First-principles data

crystal, symmetry, theory, volume [Å³ per atom]
Mo2RuTe4, P-1, DFT-PBEsol, 24.4